First-principles data

O adlayer formed by exposing a monolayer of Ru on Re(0001) to 15 langmuir of O$_{2}$ at 400 K by BEEF-vdW (VASP) -> adsorption energy of the last O atoms -1.82 eV, mean O adsorption energy -2.38 eV
oxygen on Zr(0001), after 181 L of O2 at 300 K by r2SCAN (VASP, runs: 64) -> adsorption energy of the last O atoms -5.04 eV, mean O adsorption energy -5.94 eV
O/Pt(111) system after a total O$_{2}$ exposure of 1 L at T = 350 K by r2SCAN (VASP) -> adsorption energy of the last O atoms -1.20 eV, mean O adsorption energy -1.20 eV
oxygen on a monolayer of Rh on Ru(0001), after 30 L of O2 at 200 K by BEEF-vdW (VASP, hop ceiling: 10) -> adsorption energy of the last O atoms -1.59 eV, mean O adsorption energy -1.65 eV
O/Ru(0001) system after a total O$_{2}$ exposure of 30 L at T = 200 K by BEEF-vdW (VASP) -> adsorption energy of the last O atoms -1.76 eV, mean O adsorption energy -2.16 eV
O/Ni(111) system after a total O$_{2}$ exposure of 3 L at T = 300 K by BEEF-vdW (VASP) -> adsorption energy of the last O atoms -2.17 eV, mean O adsorption energy -2.19 eV
O/Pd(111) system after a total O$_{2}$ exposure of 100 L at T = 300 K by the mean of r2SCAN and BEEF-vdW -> adsorption energy of the last O atoms -1.39 eV, mean O adsorption energy -1.41 eV
O adlayer formed by exposing a monolayer of Mo on W(110) to 300 langmuir of O$_{2}$ at 600 K by the mean of r2SCAN and BEEF-vdW -> adsorption energy of the last O atoms -3.26 eV, mean O adsorption energy -3.82 eV
O adlayer formed by exposing a monolayer of Rh on Ir(111) to 300 langmuir of O$_{2}$ at 600 K by the mean of r2SCAN and BEEF-vdW -> adsorption energy of the last O atoms -1.04 eV, mean O adsorption energy -1.65 eV
O/Ti(0001) system after a total O$_{2}$ exposure of 100 L at T = 350 K by BEEF-vdW (VASP) -> adsorption energy of the last O atoms -4.21 eV, mean O adsorption energy -5.20 eV
O adlayer formed by exposing a monolayer of Pd on Ru(0001) to 1 langmuir of O$_{2}$ at 700 K by BEEF-vdW (VASP) -> adsorption energy of the last O atoms -0.62 eV, mean O adsorption energy -0.61 eV
O/Rh(111) at -2% strain after exposure to 300 L of O$_{2}$ at 600 K by the mean of r2SCAN and BEEF-vdW -> adsorption energy of the last O atoms -1.26 eV, mean O adsorption energy -1.65 eV
O adlayer formed by exposing a monolayer of Pd on Au(111) to 1 langmuir of O$_{2}$ at 700 K by the mean of r2SCAN and BEEF-vdW -> adsorption energy of the last O atoms -1.39 eV, mean O adsorption energy -1.36 eV
oxygen on V(110), after 300 L of O2 at 250 K by the mean of r2SCAN and BEEF-vdW (remark: a bulk oxide is more stable) -> adsorption energy of the last O atoms -2.47 eV, mean O adsorption energy -4.30 eV
O/W(110) system after a total O$_{2}$ exposure of 17 L at T = 350 K by r2SCAN (VASP) -> adsorption energy of the last O atoms -4.25 eV, mean O adsorption energy -4.28 eV
O/Ir(111) system after a total O$_{2}$ exposure of 30 L at T = 200 K by PET-MAD (a learned potential) -> adsorption energy of the last O atoms -0.84 eV, mean O adsorption energy -2.33 eV
oxygen on Co(0001), after 3 L of O2 at 350 K by r2SCAN (VASP) -> adsorption energy of the last O atoms -2.75 eV, mean O adsorption energy -2.78 eV